Computed values

RPBE predicts that the Σ21 (4-21)[11-2] symmetric tilt grain boundary in fluorite NiSi2 (remark: not checked against measurements) has a work of separation of 1.27 J/m².